Calculated properties

compound  functional  remark  reaction energy relative to isolated adsorbed species, without coadsorbate interactions [eV]
Al(CH₃)Cl(a) → AlCl(a) + CH₃(a) on the nickel (111) surface  r²SCAN+rVV10//rev-vdW-DF2  this method puts whole depositions too far uphill  -0.14